Simulation summary

Nb5TiN6 (P-6m2); GGA-PBEsol; mean atomic volume: 10.2 Å^3/atom